Computed values

Task: estimate the r2SCAN result for the recoil ejection of HfCl from the surface of hydroxylated monoclinic HfO2(001), with 7.6 bridging OH per nm², then modified (OH replaced by Cl: 0.9 per nm²) (kick along the outward normal to the group HfCl as a whole with ligands that it shared with its neighbours, which has 5 Hf-O and 1 Cl-Hf bonds to the surface and whose Hf lies 1.80 Å below the highest atom, 1.06 nm² cell at 0 K).
Answer: pre-recoil average Bader net charge of the oxygen atoms bonded to it -1.31 e